Simulation summary

gaseous W(CO)5(CNMe), name: pentacarbonyl(methyl isocyanide)tungsten
functional: PBE0-D3(BJ)//ωB97X-D3(BJ)
remark: not checked against measurements
VIE: 7.72 eV
adiabatic ionization potential: 7.65 eV